DFT results

When monoclinic strontium calcium arsenide Sr2Ca3As4 [P21/c, monoclinic] is calculated with r2SCAN+rVV10, the isochoric specific heat at 298 K is 0.361 J/(g K).
We ran r2SCAN+rVV10 on ScBr3 [R-3] and found that its mean phonon frequency (Sc) is 214 cm-1 and its mean phonon frequency (Br) is 111 cm-1.
When tetragonal NbO5P [P4/n, tetragonal] is calculated with r2SCAN, the rms displacement along one axis at 0 K (Nb) is 0.032 Å, the rms displacement along one axis at 0 K (P) is 0.038 Å and the rms displacement along one axis at 0 K (O) is 0.059 Å.
When rhombohedral indium ruthenium fluoride InRuF6 [R-3, rhombohedral] is calculated with r2SCAN and HSE06, the highest polar longitudinal frequency is 624 cm-1.